Computed values

At the DFT-r2SCAN level, a Ga dangling bond (backed by two As and one O) with added H near the interface of Al2O3 on Ga-terminated GaAs(001) (0.7 Å into the GaAs from interface 1, the upper cation-terminated (001) face of GaAs against Al2O3) (remark: one site in one model; a lower structure may be missing; not checked against measurements) shows a binding energy (positive if bound) relative to interstitial H 8.1 Å into the GaAs (Fermi level at the VBM of GaAs) of 1.06 eV, a binding energy (positive if bound) relative to interstitial H 8.1 Å into the GaAs (Fermi level at mid-gap of GaAs) of 1.91 eV and a binding energy (positive if bound) relative to interstitial H 8.1 Å into the GaAs (Fermi level at the CBM of GaAs) of 2.14 eV.